| Compound | Space group | Theory | Remark | Energy of mixing ΔE_mix (reference states: MgHfTiO5 and MgHfZrO5, both in space group Amm2) [meV per atom] |
|---|---|---|---|---|
| monoclinic Hf2 Mg2 O10 Ti1 Zr1 | Cm | DFT-LDA | doubtful: it includes the strain energy of another functional's geometry | 2.735 |